{"formula": "amorphous In-Ga oxide (In:Ga = 3:1)", "case": "O atom (neighbours Ga at 1.93 Å (which has 4 O), In at 2.20 Å (5 O), In at 2.37 Å (5 O), In at 2.42 Å (6 O); 3.18 Å from the defect) at an O vacancy (charge 0; the missing O was bonded to 2 In and 2 Ga; nearest metals Ga at 1.7 Å, In at 2.3 Å, Ga at 2.4 Å, In at 2.5 Å and Ga at 3.5 Å)", "xc": "r2SCAN meta-GGA", "remark": "not checked against measurements; a learned potential made the glass; the structure isn't a minimum in HSE06; it may ionize in a larger cell; with the core hole its sign may differ", "initial-state O 1s core-level binding energy shift relative to the O average in the defect-free film [eV]": 1.01, "O 1s binding energy shift without final-state effects, relative to the same atom in the absence of the defect [eV]": 0.95}
{"formula": "non-crystalline In-Zn oxide of metal composition In:Zn = 5:1", "case": "In atom (bonded to 5 O at 2.06 to 2.29 Å), melt-quench model no. 5, without defects", "xc": "LAK on r2SCAN geometries", "remark": "such values missed their lab check, which had only other elements; a learned potential made the glass", "¹¹⁵In quadrupolar coupling constant C_Q [MHz]": 233}
{"formula": "β-Si3N4(0001) with 6.0 NH2 and 6.0 NH per nm²", "case": "band of the bend of NH bonded to two Si (the highest in wavenumber of 3 such; one mode per cell) at the reacting site after the step N-H* + B2H6 → N-B2H5* + H2, 1.5 nm² cell", "xc": "r2SCAN+rVV10", "remark": "such values missed their lab check in r2SCAN+rVV10; the product may have lower forms", "harm. freq. [cm^-1]": 1236, "ω_harm (D in place of H) [cm^-1]": 1015}
{"formula": "zinc blende SiC", "case": "Mg incorporated on the Si sublattice (MgSi), total magnetization (μB): 1 for q = -1, 0 for q = -2", "xc": "HISS", "remark": "such values missed their lab check", "vertical transition energy for radiative electron capture, initial charge state -1 [eV]": 0.67, "Franck-Condon photoionization energy for electron release from charge -2 [eV]": 1.68, "vertical luminescence energy for valence-band hole capture, initial defect charge -2 [eV]": 1.07, "vertical valence-band-to-defect transition energy, initial charge -1 [eV]": 2.08}
{"formula": "α-Al2O3", "sg": "R-3c", "case": "Cl on O's site next to Mg on Al's site, charge +1, spin 1/2, about C1 symmetry, nucleus: Al with 6 O at 1.82 to 2.03 Å, 1.86 Å from the atom with the most spin", "xc": "HSE06 hybrid DFT", "remark": "this charge is never the stable one; the isotropic part lacks core polarization", "smallest-magnitude principal component of A(²⁷Al) [MHz]": -25.6, "intermediate-magnitude principal component of A(²⁷Al) [MHz]": -28.2, "²⁷Al principal hyperfine constant A_ii (largest in magnitude) [MHz]": -28.7}
{"formula": "amorphous Ga-Zn oxide (Ga:Zn = 1:2)", "case": "Zn atom (bonded to 4 O; 3.01 Å from the defect) at interstitial H (charge -1; as H on metal; nearest metals Zn at 1.6 Å, Ga at 2.9 Å, Zn at 3.0 Å, Zn at 3.2 Å and Ga at 3.4 Å)", "xc": "HSE06 on r2SCAN geometries", "remark": "such values missed their lab check; a learned potential made the glass; usually not the lowest form at this charge; the sign means little, as η is near 1", "⁶⁷Zn quadrupolar coupling constant C_Q [MHz]": -24.9}
{"formula": "O vacancy with 2 added H atoms near the amorphous SiO₂/amorphous InGaZnO₄ interface", "case": "at a depth of 2.2 Å in amorphous InGaZnO₄ from interface 2", "xc": "HISS", "remark": "one site in one model; one charge is only metastable; the glass itself may hold the carrier; the passivant doesn't stay bonded at the defect; a nearby site is lower; a lower state of another sort isn't counted; includes a wider rearrangement of the stack; an unsure charge correction; the same calculation in HSE06 missed its lab check", "ε(+4/+3) − E_VBM, a-InGaZnO₄ [eV]": 4.28}
{"formula": "near-interface indium dangling bond (backed by two phosphorus atoms and one oxygen atom) in a stack of Al₂O₃ on indium-terminated InP(001)", "case": "0.4 Å into the InP from interface 2, the lower cation-terminated (001) face of InP against Al2O3, total charge +1, reaction: In-H + H in a bond of the channel → bare In + H2", "xc": "HISS", "remark": "one path at one site in one model; the bonds that change differ from those named; the reactants have a lower arrangement; not checked against measurements", "energy barrier from the initial state to the transition state [eV]": 0.81}
{"formula": "decomposition of the BCl adsorbate to B and Cl adatoms on rhodium (100)", "xc": "optB88-vdW//rev-vdW-DF2", "remark": "the same calculation in rev-vdW-DF2 missed its lab check; the saddle has no imaginary mode on a rigid slab", "energy barrier for the surface reaction from the adsorbed initial state [eV]": 0.31}
{"formula": "SiH₃CH₃* → CH₃* + SiH₃* step on MnP-type RhSi(011) (setting b < a < c) with Si termination and 12.6 Si atoms nm⁻² of precoverage", "case": "lateral cell area: 1.58 nm²", "xc": "RPBE//rev-vdW-DF2", "remark": "the search may have missed a lower arrangement of the layer; it binds differently on the clean surface", "change in apparent activation energy relative to the clean surface, both measured from the gas phase [eV]": -0.18}
{"formula": "graphene-supported single Sb adatom", "xc": "transition-state theory on PBEsol", "remark": "the same calculation in r2SCAN+rVV10 missed its lab check on barriers; a barrier under about 0.01 eV isn't resolved; the prefactor is assumed, and may be tenfold off; only a scale, as the barrier is under 3 kT", "adatom hop rate per path along the easy diffusion direction at 25 °C [s⁻¹]": 6e+12, "adatom hop rate per path along the easy diffusion direction at 100 °C [s⁻¹]": 7.5e+12, "adatom hop rate per path along the easy diffusion direction at 250 °C [s⁻¹]": 1.1e+13, "adatom hop rate per path along the easy diffusion direction at 400 °C [s⁻¹]": 1.4e+13}
{"formula": "WSi₂", "sg": "I4/mmm", "case": "Si vacancy defect (VSi)", "xc": "RPBE", "remark": "the same calculation in r2SCAN missed its lab check on diffusion in compounds; may not be converged with the cell's size", "activation energy for diffusion in the basal plane (formation + migration), stoichiometric crystal at 300 °C [eV]": 2.34, "Q∥c (formation plus migration), stoichiometric crystal at 300 °C [eV]": 2.84}